HSEsol run on CuSn4Se4I [P3m1] finished: cell volume per atom = 26.5 Å³/atom